DFT results

PBEsol run on YB6 in No. 221, neutral C interstitial, calculated in a cell of 28 atoms finished: DOS near E_F (about ±0.4 eV) = 0.122 states/eV per atom
LDA run on chalcopyrite ZnGeP2 in I-42d (remark: doubtful: it includes the strain energy of another functional's geometry) finished: ΔH_f = -0.14 eV/atom; vs lab value: formation enthalpy -96.7 kJ/mol, or -0.251 eV/atom